{"formula": "Zr₃Se₂Te₄", "sg": "P3̄m1, no. 164", "xc": "SOGGA", "remark": "doubtful: it includes the strain energy of another functional's geometry", "formation energy [eV/atom]": -0.99}
{"formula": "Fe6IrAl", "sg": "R-3m", "xc": "r²SCAN", "spin polarisation near the Fermi level [%]": -32.45, "shear modulus (Hill average) [GPa]": 73.95, "Young's modulus (Hill average) [GPa]": 194.6, "elastic constant C11 [GPa]": 322.2, "elastic constant C12 [GPa]": 130.8, "elastic constant C13 [GPa]": 85.30}
{"formula": "Fe₃MnSi₄", "sg": "R3, no. 146", "case": "biaxially strained by +0.8% in the (0001) plane", "xc": "MACE-MPA-0 (machine-learned potential)", "energy relative to the unstrained cell [meV/atom]": 1.564, "mean in-plane stress, positive in tension [GPa]": 2.794}
{"formula": "ordered Ga₂.₅Al₀.₅BN₄", "sg": "P3m1, no. 156", "case": "under an applied pressure of 3 GPa", "xc": "CAM-B3LYP", "computed smallest direct gap [eV]": 7.295}
{"formula": "CuZr₃N", "sg": "Cmcm, no. 63", "xc": "r²SCAN", "remark": "without LO-TO splitting", "highest zone-center phonon frequency [cm-1]": 517}
{"formula": "NiIrFe₄Ge₂", "sg": "P4̄m2, no. 115", "xc": "HISS", "net magnetic moment [μB/atom]": 1.50}
{"formula": "C12H16Cl2AuN4O2", "sg": "P-1", "case": "+0.8% biaxial strain in the (001) plane", "xc": "HSE06+D3(BJ)", "remark": "doubtful: the average over energy may be far from the value at the Fermi level itself, and can even change the other way", "density of states within about 0.4 eV of the Fermi level [states/eV per atom]": 0.066}
{"formula": "InBr3", "case": "sheet", "xc": "HSEsol", "electron affinity [eV]": 4.06}
{"formula": "Rh3Zn2Sb", "sg": "P-3m1", "case": "-2.4% uniaxial strain along [11-20], other dimensions held", "xc": "LAK", "density of states within about 0.2 eV of the Fermi level [states/eV per atom]": 0.455}
{"formula": "Ir₆TiNb", "sg": "P6̄m2, no. 187", "xc": "r²SCAN", "formation energy [eV/atom]": -0.72}
{"formula": "CuTiB", "sg": "P3̄m1, no. 164", "case": "+3% biaxial strain parallel to (0001), zero out-of-plane strain", "xc": "r²SCAN", "computed band gap [eV]": 0.00}
{"formula": "AlCu₃Pt₄", "sg": "I4/mmm, no. 139", "xc": "MACE-MPA-0 (machine-learned potential)", "formation energy [eV/atom]": -0.45}